DFT results

Nd3FeGaS7 (space group P63) | r²SCAN | max. phonon frequency: 391 cm⁻¹ | highest LO phonon frequency at Γ: 391 cm⁻¹ | mean phonon frequency: 190 cm⁻¹ | Debye temperature from the mean lattice vibrational frequency: 365 K | largest phonon band gap: 34 cm⁻¹ | zero-point energy: 35.4 meV atom⁻¹
PdCsCl3 (space group No. 72), electrons | r2SCAN + spin-orbit coupling | Seebeck coefficient (1e+18 cm⁻³ doping, 600 K): -759 μV/K | Seebeck coefficient (1e+19 cm⁻³ doping, 600 K): -560 μV/K | Seebeck coefficient (1e+20 cm⁻³ doping, 600 K): -362 μV/K | Seebeck coefficient (1e+21 cm⁻³ doping, 600 K): -159 μV/K
MnP-type iron arsenide | r²SCAN | minimum iron–arsenic bond distance d_min: 2.36 Å
SnKAs (space group No. 186) | HSE06 + spin-orbit coupling | Seebeck coefficient at zero doping and 600 K with 1/τ(E) ∝ DOS(E): -708 μV/K | Seebeck coefficient at zero doping and 900 K with 1/τ(E) ∝ DOS(E): -457 μV/K